Simulation summary

When Ba5Ru2O10 (barium ruthenium oxide) in C2221 is calculated with r²SCAN, the K/μ is 2.25, the longitudinal sound velocity is 4.64 km s⁻¹, the transverse acoustic velocity is 2.45 km s⁻¹, the average speed of sound is 2.74 km s⁻¹, the Debye temperature θD is 322 K and the minimal lattice thermal conductivity (k_min) is 0.83 W/(m K). We ran r2SCAN+rVV10 on Ba3Th2ZrAs6 in C2/m and found that its Vzz(Th) is 5.69 ×10²¹ V/m², its ηQ(Th) is 0.02, its Th quadrupolar coupling constant CQ (absolute value) is 428 MHz, its highest NQR transition frequency for Th is 128 MHz, its Vzz(Zr) is 0.185 ×10²¹ V/m² and its ηQ(Zr) is 0.21. When Li3GdB2O6 in P21/c is calculated with r2SCAN shifted to the HSE06 gap, the optical absorption edge at 1 μm⁻¹ (direct transitions only) is 7.11 eV, the computed absorption threshold measured from the band-gap energy is 0.29 eV, the optical absorption edge at 10 μm⁻¹ (direct transitions only) is 8.65 eV, the α_direct at λ = 589 nm is 0.00 per μm and the ideal solar cell efficiency for a 0.5 μm thick absorber with direct absorption only is 0.0 %. When intermetallic Y4Rh2Ir in R-3m is calculated with r²SCAN, the imaginary part of the dielectric constant due to interband transitions at 3 eV is 8.9 and the imaginary part of the dielectric constant due to interband transitions at 5 eV is 10. When KMn2VCl8 (potassium manganese vanadium chloride) in C2/m is calculated with r2SCAN+U+rVV10 shifted to the HSE06 gap, the RI at 589 nm (38° from the c axis) is 1.83, the refractive index for 589 nm light polarised at an angle of 39° to the b-axis is 1.87 and the principal refractive index at 589 nm (28° from a) is 1.89. When PbFeNpO6 (lead iron neptunium oxide) in P-31c is calculated with r2SCAN+U, the distance between the nearest neptunium and oxygen atoms is 2.02 Å, the distance between the nearest iron and oxygen atoms is 2.03 Å and the distance between the nearest lead and oxygen atoms is 2.54 Å. When WNi4P16 (tungsten nickel phosphide) in C2/c is calculated with r²SCAN, the stiffness coefficient c46 is -3.1 GPa. We ran r²SCAN on LiAgInF6 (lithium silver indium fluoride) in P42nm and found that its distance between the nearest lithium and fluorine atoms is 1.98 Å, its distance between the nearest indium and fluorine atoms is 2.05 Å and its distance between the nearest silver and fluorine atoms is 2.08 Å. We ran r²SCAN on intermetallic GdHg3 in P63/mmc and found that its Gd spin moment magnitude (with SOC) is 7.16 μB. When C16H21NO2 in P21 is calculated with r2SCAN+rVV10, the N 2p PDOS per atom integrated over occupied states is 3.5 and the nitrogen 2p band centre (filled states only, valence band top at zero) is -4.63 eV. We ran r²SCAN on CaCu2Sb2 (calcium copper antimonide) in P4/nmm and found that its unscreened free-carrier plasma energy ħω_p is 4.83 eV, its smallest principal Drude plasma energy ħω_p is 2.02 eV, its lowest plasmon excitation energy is 13.90 eV, its solar-weighted absorptance of an optically thick sample is 48 %, its daylight transmission at 10 nm thickness is 26 % and its hyperbolic bandwidth is 0.68 eV. We ran r²SCAN on BaSnGe (barium tin germanide) in P63/mmc and found that its Ge 4s PDOS per atom integrated over occupied states is 1.6, its barycentre of the filled part of the Ge 4s band referenced to the Fermi energy is -8.76 eV, its Ge 4p PDOS per atom integrated over occupied states is 3.2 and its barycentre of the filled part of the Ge 4p band referenced to the Fermi energy is -3.04 eV.